{"compound": "Y6PdI10", "space_group": "P-1", "method": "HSE06 hybrid DFT", "theoretical minimum direct energy gap [eV]": 0.86, "theoretical band gap including spin-orbit coupling [eV]": 0.75}
{"compound": "LiCd2GaS4", "space_group": "I-4", "method": "HSEsol", "theoretical minimum direct energy gap [eV]": 2.98, "ρ [g/cm3]": 4.09, "decomposition energy (negative if stable) [meV per atom]": 5}
{"compound": "Cu2WSe4", "space_group": "I-42m", "method": "r2SCAN+rVV10", "theoretical minimum direct energy gap [eV]": 1.59}
{"compound": "Cu2MgSnS4", "space_group": "I-42m", "method": "HSE06 hybrid DFT", "theoretical minimum direct energy gap [eV]": 1.51, "measured": "band gap = 1.6 eV"}